Computed values

α-As2Te3 in C2/m, interstitial Mn, with the pure elements as reservoirs
functional: rev-vdW-DF2 with HSE06 band edges
remark: a lower state may be missing; not checked against measurements
E_form (E_F at midgap): 0.37 eV
preferred defect charge q with the electron chemical potential at mid-gap: 2 e

nitrided SiO2 layer on Si(001), Si dangling bond (backed by three Si, a centre of the Pb family) near the interface, 1.0 Å into the Si from interface 1, total charge 0, reaction: Si• + H2 → Si-H + H
functional: DFT (r2SCAN)
remark: one path at one site in one model; the same calculation in HSE06 missed its lab check
total-energy change from separated reactants to separated products: 1.44 eV